Formula	Symmetry	Case	Theory	Remark	Electron work function [eV]
In8S11Br	-	two-dimensional structure	WC	doubtful	4.30
VW3Cr4(110) slab	P4/mmm, no. 123	8.4 Å film	HSE06 hybrid DFT	-	4.94
ordered Hf0.5Ti0.5N(10-10) slab	P-3m1, no. 164	8.9 Å film	DFT-LDA	-	3.76
KNaTeBr6(11-20) slab	P312, no. 149	3.7 Å film	DFT-LDA	-	6.18